Calculations on the etch step (*Ge)(*GeH)2GeF + HF(g) + NH3(g) → (*GeH)2GeF2 + *GeH + NH3(g) (HF breaking the Ge-Ge back bond, with NH3 as the proton's relay) on H-covered Ge(110) with one adatom bound to each topmost Ge (1.36 nm² surface cell) with RPBE//r2SCAN+rVV10 (remark: not checked against measurements) yield a total adsorption energy of the two co-adsorbed reactants (negative for exothermic adsorption) of -0.60 eV, a ΔE (separated reactants → separated products) of 0.17 eV, a reaction energy before product desorption (relative to isolated reactants) of 0.14 eV and an E_des of the gaseous product of 0.03 eV.
With r2SCAN+rVV10, we obtain for the etch step (*O)2Si(CH3)2 + HF(g) + H2O(g) → (*O)2SiF(CH3) + CH4(g) + H2O(g) (HF replacing CH3, with H2O as the proton's relay) on amorphous SiO2 functionalized with Si-CH3 at 4.1 groups per nm² (1.45 nm² slab cell, reaction at the Si with starting bonds of 1.64 and 1.65 Å to O and 1.84 and 1.85 Å to C, of which the 1.85 Å one is cleaved) (remark: not checked against measurements; one patch of a glass that a learned potential made; one site of one small amorphous model) a total adsorption energy of the two co-adsorbed reactants (negative for exothermic adsorption) of -1.13 eV.
With HSE06-D3(BJ)//r2SCAN+rVV10, we obtain for the etch step (*N)2(*NH)Si(OH) + H2O(g) + H2O(g) → (*N)(*NH)Si(OH)2 + *NH + H2O(g) (H2O breaking the Si-N back bond (to *N), with a second H2O as the proton's relay) on β-Si3N4(0001) with 6.0 × 10¹⁴ OH/cm² and 6.0 × 10¹⁴ NH/cm² (1.50 nm² surface cell) (remark: not checked against measurements; the surface is metastable, as it has a lower form) a total adsorption energy of the two co-adsorbed reactants (negative for exothermic adsorption) of -1.14 eV, a ΔE (separated reactants → separated products) of 0.61 eV, a reaction energy ΔE at the most favourable site found (isolated reactants to isolated products) of 0.11 eV and a reaction energy before product desorption (relative to isolated reactants) of 0.19 eV.